Computed values

Calculations on the point defect v$_{Hf}$ in monoclinic HfO$_2$ [P2$_1$/c] (M$_{tot}$ = 1 μ_B at q = -1, M$_{tot}$ = 0 μ_B at q = -2, metastable state at q = -2) with HISS (remark: one charge is never the lowest (negative U); one vibration describes it poorly; the host also self-traps holes; from an extrapolated curve; such barriers missed their lab check, and real ones can be far lower) yield a classical hole capture barrier at charge -2 from the configuration coordinate diagram of 0.27 eV.
With DD-r2SCAN, we obtain for the point defect Pd$_{Si}$ in beta-Si$_3$N$_4$ (total magnetization (μB): 2 for q = 0, 3 for q = -1) (remark: the spin is unsure; such barriers missed their lab check, and real ones can be far lower) a classical hole capture barrier at charge -1 from the configuration coordinate diagram of 0.71 eV and a nonradiative hole capture barrier in the Marcus approximation, charge state -1 before capture of 0.35 eV.
With HISS, we obtain for the point defect As$_{O}$ in beta-Ga$_2$O$_3$ [C2/m] (oxygen site having 3 gallium neighbours, mean distance 1.91 Å, excess of spin-up over spin-down worth 1 μB at charge +2 and 0 μB at charge +1, charge +1 relaxed to a metastable form) (remark: one charge is never the lowest (negative U); the host also self-traps holes; such barriers missed their lab check, and real ones can be far lower) a classical hole capture barrier at charge +1 from the configuration coordinate diagram of 0.60 eV and a nonradiative hole capture barrier in the Marcus approximation, charge state +1 before capture of 0.51 eV.
With DD-r2SCAN, we obtain for Nb on Si's site in α-quartz SiO2 [P3221] (net spin 1 μB at charge 0 and 2 μB at charge -1) (remark: such barriers missed their lab check, and real ones can be far lower) a ΔE$_b$ for electron capture, q = 0 (classical, from potential energy curves along the configuration coordinate) of 0.21 eV and a nonradiative electron capture barrier in the Marcus approximation, charge state 0 before capture of 0.17 eV.